We ran r²SCAN+rVV10 on TaTlI6 (C2/c, no. 15) and found that its mean net atomic charge of Tl from Bader analysis is 0.65 e, its mean net atomic charge of Ta from Bader analysis is 1.91 e and its mean net atomic charge of I from Bader analysis is -0.43 e. We ran r2SCAN on InRbCl2F2 (P4/mmm, no. 123) and found that its r²SCAN bandgap excluding SOC is 4.10 eV. When La8SiBi3Te4 (R-3m, no. 166) is calculated with r²SCAN+rVV10, the maximum ρλ over the transport axes is 26.7 ×10⁻¹⁶ Ω m². When CeLi2S3 (C2/c, no. 15) is calculated with r2SCAN, the bulk modulus is 46 GPa. We ran r2SCAN on Ga5Co10FeMn4 (R-3m, no. 166) and found that its mean net atomic charge of Mn from Bader analysis is 0.53 e, its mean net atomic charge of Fe from Bader analysis is 0.34 e, its mean net atomic charge of Co from Bader analysis is -0.35 e and its mean net atomic charge of Ga from Bader analysis is 0.20 e. We ran r2SCAN on RhNi3Sc4 (Pmmm, no. 47) and found that its imaginary part of the interband dielectric function at 0.5 eV is 40, its imaginary part of the interband dielectric function at 0.75 eV is 33, its imaginary part of the interband dielectric function at 1 eV is 18, its imaginary part of the interband dielectric function at 1.25 eV is 11, its imaginary part of the interband dielectric function at 1.5 eV is 8.9 and its imaginary part of the interband dielectric function at 2 eV is 6.9. When HfTi5Ga6 (Immm) is calculated with r2SCAN, the D(EF) is 0.62 per eV per atom. We ran r²SCAN+rVV10 on BiNiMgLa2 (P4/mmm, no. 123) and found that its volume-normalized absorption cross section of a small nanosphere in water (400–700 nm) is 13 μm²/μm³ and its volume-normalized absorption cross section of a small nanosphere in water (700–1350 nm) is 6.1 μm²/μm³.